DFT results

## Cr2CuRuNi2Ga2 [C222, No. 21]
DFT-LDA results
remark: not the ground state
net magnetic moment: 0.5 μB/atom

## GaAl3PAs3 [Cm, No. 8], -1.5% biaxial strain in the (010) plane
r2SCAN meta-GGA results
longest distance from P to its first shell of neighbours: 2.392 Å
strain normal to the (010) plane: 0.910 %

## In2CF2 [P-3m1, No. 164]
GGA-PBEsol results
formation energy: -0.8 eV/atom

## NbMoPd [P4/nmm, No. 129], +2% biaxial strain in the (001) plane, other dimensions held
GGA-PBEsol results
lowest optical phonon at the zone centre (negative if imaginary): 96.28 cm⁻¹

## In3P2As [Pmn21, No. 31]
PET-OMAD-S (machine-learned potential) results
volume: 26 Å³/atom

## V3CN2 [Amm2, No. 38], on the lattice of Ta3CN2
r2SCAN meta-GGA results
mean distance to the nearest neighbour: 2.029 Å
mean distance from the V site to its first shell of neighbours: 2.158 Å

## Be4IrGa [F-43m, No. 216]
GGA-PBEsol results
Poisson's ratio (Hill average): 0.206
longitudinal speed of sound in a polycrystal: 6.563 km/s
transverse speed of sound in a polycrystal: 3.993 km/s
elastic Debye temperature: 620.8 K

## Li4Mg3ZnAs4 [P-43m, No. 215]
GGA-PBEsol results
longitudinal speed of sound in a polycrystal: 5.473 km/s
transverse speed of sound in a polycrystal: 3.349 km/s
elastic Debye temperature: 413.9 K

## GaAl2B2N5 [Imm2, No. 44], at 2 GPa
TASK results
calculated band gap: 3.9 eV

## B5P3Sb2 [R3m, No. 160]
HSE06 hybrid DFT results
formation energy: 0.0 eV/atom

## Cd4ZnS4Se [R3m, No. 160]
r2SCAN meta-GGA results
lowest optical phonon at the zone centre (negative if imaginary): 28.62 cm⁻¹

## SrYScTe4 [P2/m], +2.4% biaxial strain in the (001) plane
r2SCAN meta-GGA results
lowest optical phonon at the zone centre (negative if imaginary): 48.91 cm⁻¹

## ZnIr2Sn2 [P-3m1, No. 164]
vdW-DF2 results
volume: 21 Å³/atom

## Pb7HgTe8 [Pmmm, No. 47]
r2SCAN meta-GGA results
remark: doubtful: the gap is so narrow that the bands may be inverted
mean electron effective mass: 0.22 m_e

## HfTi5Mo2Ga4 [C2/m, No. 12]
BLYP results
density of states within about 0.4 eV of the Fermi level: 0.638 states/eV per atom

## TiIr3O8 [R-3]
r2SCAN meta-GGA results
density of states within about 0.4 eV of the Fermi level: 0.444 states/eV per atom